DFT results

crystal, symmetry, system, method, remark, result
"a-InGaZnO4 (low density, 4.75 g/cc)", -, "O atom (bonded to 2 In and 1 Zn; 3.62 Å from the defect) at interstitial H (charge -1; as a hydroxyl; nearest metals Zn at 2.3 Å, In at 2.6 Å, In at 2.7 Å, In at 2.8 Å and Ga at 2.9 Å)", LAK on r2SCAN geometries, "such values missed their lab check; a learned potential made the glass; metals trap two of the electrons, and in HSE06 such forms are almost never as stable as charge +1; includes a lasting rearrangement of the glass", ¹⁷O C_Q 4.08 MHz
Ga in place of one Si atom 3.2 Å below the Si-terminated Mo3Si(110) surface, -, -, BEEF-vdW on rescaled rev-vdW-DF2 geometries, the same calculation in rev-vdW-DF2 missed its lab check on pure metals, "substitution energy of Ga for Si (Ga referenced to gas-phase GaH3 minus 3/2 H2, Si to solid Si) -0.75 eV"
anatase TiO2(101) fluorinated to 10.3 F per nm², -, "ligand transfer F* + TiCl4 → Cl* + TiFCl3, which hands Cl to a top Ti atom (originally bonded to 4 O and 2 F), surface area of 1.16 nm² per cell", transition-state theory on RPBE//r2SCAN+rVV10, r2SCAN+rVV10 missed its lab check on barriers; a lower path may exist, log10 of the reaction rate per free site (s⁻¹) from the gas at 1 Torr and 150 °C -17.7; log10 of the reaction rate per free site (s⁻¹) from the gas at 1 Torr and 250 °C -14.2; log10 of the reaction rate per free site (s⁻¹) from the gas at 1 Torr and 350 °C -11.7
H3PO4-mediated Si–O bond scission in the SiO2 model cluster Si(OH)3-OSiF3 in water, -, "with 3 extra explicit water molecules and 1 M etchant, via an associative route other than the lowest route identified", LC-ωPBE-D3(BJ)/SMD//B3LYP-D4, this method missed its lab check, activation free energy at 25 °C (largest rise from the reactants or any earlier minimum) 74.7 kJ/mol
"atomic F adsorbed on AlN(10-10), with one F on each top Al and one H on each top N", -, adsorbate surface density 1.08 × 10¹⁸ m⁻², r2SCAN+rVV10, a bond of the surface opens, E_def(surface) 4.46 eV; E_int between the deformed adsorbate and surface -6.36 eV; adsorption energy contribution from nonlocal vdW correlation -0.09 eV; zero-point energy change upon adsorption (ΔZPE) 0.07 eV; highest harmonic ν̃ of the adsorbate 725 cm^-1
"amorphous multicomponent oxide with In, Ga and Zn cations in a mole ratio of 1:2:1", -, "Ga atom (bonded to 4 O; 2.84 Å from the defect) at interstitial H (charge -1; as a hydroxyl; nearest metals Ga at 2.3 Å, Zn at 2.3 Å, In at 2.6 Å, Ga at 2.8 Å and Ga at 3.0 Å)", LAK on r2SCAN geometries, "such values missed their lab check; a learned potential made the glass; it may ionize in a larger cell; metals trap two of the electrons, and in HSE06 such forms are almost never as stable as charge +1", C_Q (e²qQ/h) of ⁷¹Ga -18.0 MHz
"amorphous multicomponent oxide with In, Ga and Zn cations in a mole ratio of 3:1:1", -, "O atom (bonded to 2 In, 1 Ga and 1 Zn; 4.00 Å from the defect) at interstitial H (charge +1; as a hydroxyl; nearest metals In at 2.5 Å, Zn at 2.6 Å, In at 2.8 Å, In at 2.8 Å and Zn at 2.8 Å)", DFT-r2SCAN, "not checked against measurements; a learned potential made the glass; includes a lasting rearrangement of the glass; without the cell's charged background, about 0.2 eV higher per unit of positive charge; with the core hole its sign may differ", "initial-state ΔBE(O 1s) vs. the O mean in the defect-free film 0.36 eV; O 1s BE shift (initial state only, same atom, defective minus pristine) 0.12 eV"
Na2PdH2, I4/mmm, r2SCAN structure, r2SCAN + Boltzmann transport with a constant mean free path, this method missed its lab check; so anisotropic that a polycrystal's value can lie far from the mean, "ordinary Hall coefficient for B ∥ a and ωcτ ≪ 1 at 295 K (RH < 0 for electrons) -125 ×10⁻¹⁰ m³/C; RH (ordinary, B → 0, B ∥ c, T = 295 K, negative if electron-like) -17.8 ×10⁻¹⁰ m³/C; direction-averaged initial slope dρ_H/dB of the ordinary Hall resistivity at 295 K (negative if electron-like) -89.4 ×10⁻¹⁰ m³/C"
bare Ru(0001), -, "reaction Hf(NMe2)4 → Hf(NMe2)3* + NMe2* (Hf(NMe2)4 = tetrakis(dimethylamido)hafnium) at a full inhibitor layer of 1-hexyne (bound by BuCCH → C6H9* + ½ H2; 6.3 per nm²), 1.57 nm² cell", optB88-vdW//r2SCAN+rVV10, "not checked against measurements; a structure isn't fully relaxed; a surface atom is drawn up, over an unknown barrier; from a constrained structure, not a true saddle", "ETS relative to the separated reactants 7.59 eV; transition-state energy relative to the adsorbed state 8.41 eV; ETS(inhibited) − ETS(uninhibited), each at its best site 10.15 eV"
zinc-blende SiGe, F-43m, "interstitial F, an ordered alloy, charge -1, C3v symmetry, local vibrational mode: the 2nd highest of 3, in a phonon gap", DFT-r2SCAN, the cell may be too small; may depend on the cell's size and k-points, fractional contribution of the defect's fluorine atom to the kinetic energy of the mode 0.43; fraction of the mode's kinetic energy on a Si atom 1.85 Å from the defect's F atom 0.31; kinetic energy fraction of the mode localized on a Ge atom near the defect 0.14; angle between ⟨111⟩ and the displacement of the defect F atom 0 °
pair of neutral Se and Pd atoms in vacuum, -, "lowest-energy state found, with respect to the isolated atoms", scalar-relativistic r2SCAN, not checked against measurements, interaction energy at a separation of 1.4 Å 23.23 eV; interaction energy at a separation of 1.5 Å 13.05 eV; interaction energy at a separation of 1.6 Å 6.563 eV; interaction energy at a separation of 1.8 Å -0.109 eV; interaction energy at a separation of 2 Å -2.497 eV
NiSi, #62, "B bound to the Ni vacancy, 4 Si and 1 Ni around B, counting Ni vacancy formation relative to pure Ni, B chemical potential set by its α-rhombohedral phase", RPBE on rescaled r2SCAN geometries, not checked against measurements, dissolution energy neglecting zero-point vibrations 2.86 eV
CaRhSn2, #63, "structure optimized with r2SCAN, axes chosen so that b > c > a", LAK, -, "resistivity–mean free path product for transport along a, constant-λ approximation 15.4 ×10⁻¹⁶ Ω m²; ρ₀λ product along b (constant mean free path approximation) 25.8 ×10⁻¹⁶ Ω m²; ρλ along the c axis at constant λ 21.1 ×10⁻¹⁶ Ω m²; ρ0λ from the directionally averaged conductivity in the constant-mean-free-path approximation 19.8 ×10⁻¹⁶ Ω m²"
CdI2-type HfS2, -, sulfur-site nitrogen, DD-RSH-CAM, -, distance between N and its nearest neighbor S in the +1 charge state 1.85 Å; displacement of N from the lattice site in charge state +1 1.39 Å
elementary step RuO(OH)* → RuO2* + H* on the Ru/Si-terminated (110) surface of RuSi in the CsCl structure type, -, -, harmonic transition-state theory on rev-vdW-DF2, this method missed its lab check on barriers, "200 °C forward rate constant, log10(k/s⁻¹) 3.5; 300 °C forward rate constant, log10(k/s⁻¹) 5.2; 400 °C forward rate constant, log10(k/s⁻¹) 6.4"
TiN, Fm-3m, cleavage on the (211) plane, DFT-r2SCAN, this method missed its lab check; r2SCAN probably overstates the clean faces' magnetism; leaves out plastic flow and lattice trapping, "mode I critical stress intensity factor from the Griffith criterion, minimized over crack-front directions 1.76 MPa m^0.5; maximum Griffith mode-I fracture toughness over crack-front directions 1.78 MPa m^0.5"